DFT results

## Si3Sn (space group C2/m, monoclinic), (110) surface, H-passivated thin film, t = 3.9 Å
r²SCAN results
γ (relative to bulk and molecular H2): 0.281 J m⁻²